Calculated properties

revPBE gives NaBr [P6$_3$/mmc, #194] (input structure in space group P-62m) a Debye characteristic temperature from elastic data of 186.4 K. In the lab, NaBr (NaCl structure, Fm-3m) shows a Debye temperature of 224 K (298 K, from elastic constants). AM05 gives TaMoC$_2$ [P4/mmm, #123] a Debye characteristic temperature from elastic data of 633.7 K.